Within PBEsol, Sr2CAs2ClBr [Cm] (remark: without LO-TO splitting) is found to have a highest zone-center phonon of 1095 cm⁻¹.
tetragonal ZrMg3 [#123] was studied in PET-OMAD-S (machine-learned potential) (remark: without LO-TO splitting), where its highest zone-center phonon equals 255 cm⁻¹.